Simulation summary

Within PET-OMAD-S (machine-learned potential), orthorhombic MgGeN2 (Pna21) (-2.25% biaxial strain in the (001) plane) is found to have a strain-induced change in total energy of 12.66 meV atom⁻¹ and a mean in-plane stress (negative in compression) of -7.941 GPa. Within GGA-PBE, WMoGeSi3 (Amm2, orthorhombic) (-2.25% axial strain along [010] at fixed cross-section) is found to have a strain-induced change in total energy of 10.15 meV atom⁻¹ and a uniaxial stress (+ tensile, − compressive) of -10.60 GPa. ordered Ga0.75Al0.25P (Pmm2, orthorhombic) (under uniaxial strain of -3% in the [001] direction) was studied in GFN1-xTB (tight binding), where its strain-induced change in total energy equals 4.232 meV atom⁻¹ and its uniaxial stress (+ tensile, − compressive) equals -1.996 GPa. 3R-CuInO2 (under uniaxial strain of -3% in the [0001] direction) was studied in r²SCAN, where its strain-induced change in total energy equals 10.06 meV atom⁻¹ and its uniaxial stress (+ tensile, − compressive) equals -7.638 GPa. Within GGA-PBE, an ultrathin sheet of ordered GeTe0.75S0.25 (both in-plane lattice constants changed by +2.4%) is found to have a strain-induced change in total energy of 6.694 meV atom⁻¹ and an average in-plane stress (tensile positive) of 1.010 N/m. cubic BaTiO3 (under uniaxial strain of -1% in the [111] direction) was studied in GGA-PBEsol, where its strain-induced change in total energy equals 1.276 meV atom⁻¹ and its uniaxial stress (+ tensile, − compressive) equals -3.140 GPa. Within MACE-MPA-0 (machine-learned potential), Ni6MoSi6 (P6/mmm) (+2.4% biaxial strain in the (0001) plane, other dimensions held) is found to have a strain-induced change in total energy of 17.70 meV atom⁻¹ and a mean in-plane stress (negative in compression) of 9.256 GPa. Within MACE-MPA-0 (machine-learned potential), Pb2HfTiO6 (I4/m, tetragonal) (+3% axial strain along [100] at fixed cross-section) is found to have a strain-induced change in total energy of 9.069 meV atom⁻¹ and a uniaxial stress (+ tensile, − compressive) of 6.922 GPa. A sheet of GeP (+2.25% biaxial strain in its plane) was studied in PET-OMAD-S (machine-learned potential), where its strain-induced change in total energy equals 8.852 meV atom⁻¹ and its average in-plane stress (tensile positive) equals 1.943 N/m. Within rSCAN, ordered Ga0.5Al0.5P (P-4m2, tetragonal) (under uniaxial strain of -0.75% in the [100] direction) is found to have a strain-induced change in total energy of 0.570 meV atom⁻¹ and a uniaxial stress (+ tensile, − compressive) of -1.183 GPa. SrPSe3 (P2_1/c, monoclinic) (under biaxial strain of +0.75% in the (001) plane) was studied in GGA-PBE, where its strain-induced change in total energy equals 0.164 meV atom⁻¹ and its mean in-plane stress (negative in compression) equals 0.264 GPa. Within GGA-PBEsol, CsBrF (I4/mmm, tetragonal) (under biaxial strain of +1.5% in the (001) plane) is found to have a strain-induced change in total energy of 0.939 meV atom⁻¹ and a mean in-plane stress (negative in compression) of 0.455 GPa. W2MoO9 (Cmmm, orthorhombic) (+2.4% axial strain along [010] at fixed cross-section) was studied in PET-OMAD-S (machine-learned potential), where its strain-induced change in total energy equals 9.293 meV atom⁻¹ and its uniaxial stress (+ tensile, − compressive) equals 8.187 GPa. LiBiS2 (P4/mmm, tetragonal) ((001)-plane biaxial strain: +2.25%, cell clamped out of plane) was studied in GGA-PBEsol, where its strain-induced change in total energy equals 10.25 meV atom⁻¹ and its mean in-plane stress (negative in compression) equals 3.237 GPa. Within GFN1-xTB (tight binding), NiSi2 (Fm-3m, cubic) (under biaxial strain of +3% in the (111) plane) is found to have a strain-induced change in total energy of 9.526 meV atom⁻¹ and a mean in-plane stress (negative in compression) of 3.127 GPa. Within GFN1-xTB (tight binding), Ga5AlP6 (Cm) (+1.5% shear strain between [001] and [010]) is found to have a strain-induced change in total energy of 0.641 meV atom⁻¹ and a σ_shear of 0.625 GPa. Within MACE-MPA-0 (machine-learned potential), sidorenkite (Na3MnCPO7) (under uniaxial strain of -1.6% in the [010] direction) is found to have a strain-induced change in total energy of 0.799 meV atom⁻¹ and a uniaxial stress (+ tensile, − compressive) of -1.308 GPa. Within rev-vdW-DF2, 2H-WTe2 (under biaxial strain of -1.5% in the (0001) plane) is found to have a strain-induced change in total energy of 6.158 meV atom⁻¹ and a mean in-plane stress (negative in compression) of -2.409 GPa. Within GGA-PBEsol, Nb2AsP (Pc) (-1.5% uniaxial strain along [100], other dimensions held) is found to have a strain-induced change in total energy of 5.445 meV atom⁻¹ and a uniaxial stress (+ tensile, − compressive) of -6.849 GPa. tetragonal ZrO2 ((001)-plane biaxial strain: +3.6%, cell clamped out of plane) was studied in PET-OMAD-S (machine-learned potential), where its strain-induced change in total energy equals 47.32 meV atom⁻¹ and its mean in-plane stress (negative in compression) equals 17.63 GPa. cubic perovskite CsCaF3 (Pm-3m, cubic) (under biaxial strain of +2% in the (001) plane) was studied in DFT-LDA, where its strain-induced change in total energy equals 5.981 meV atom⁻¹ and its mean in-plane stress (negative in compression) equals 2.631 GPa. Within MACE-MPA-0 (machine-learned potential), In2GaAlSb4 (P-4m2, tetragonal) (under biaxial strain of +1.2% in the (001) plane) is found to have a strain-induced change in total energy of 1.566 meV atom⁻¹ and a mean in-plane stress (negative in compression) of 0.631 GPa. Within SevenNet-0 (machine-learned potential), K6TaNbSe16 (C2) (+1% biaxial strain in the (001) plane) is found to have a strain-induced change in total energy of 0.057 meV atom⁻¹ and a mean in-plane stress (negative in compression) of 0.006 GPa. Cu2AsBr (P3m1, trigonal) (under uniaxial strain of +1.5% in the [11-20] direction) was studied in SevenNet-0 (machine-learned potential), where its strain-induced change in total energy equals 0.137 meV atom⁻¹ and its uniaxial stress (+ tensile, − compressive) equals 0.147 GPa.